DFT results

Formula & Symmetry & System & Theory & Result \\
\hline
Ag$_{2}$CuSn$_{3}$ & No. 194 & - & DFT (PBEsol) & enthalpy of formation -0.03 eV/atom \\
ordered Hf$_{0.5}$Zr$_{0.5}$Mo$_{0.5}$W$_{0.5}$O$_{4}$ & No. 3 & - & DFT (PBEsol) & atomic volume 13.3 Å^3/atom \\
AlB2-type TiB2 & P6/mmm & at 8 GPa & DFT (PBEsol) & dilatation ΔV/V -2.833 % \\
pyrochlore Y2Hf2O7 & Fd-3m & -0.5% uniaxial strain along [110] & DFT (PBE) & density 7.435 g/cm^3; ⟨d$_{NN}$⟩ 2.125 Å; min. Y–1NN distance 2.269 Å; longest center-to-vertex distance in the Y coordination polyhedron 2.523 Å; mean transverse strain ε$_{trans}$ 0.134 % \\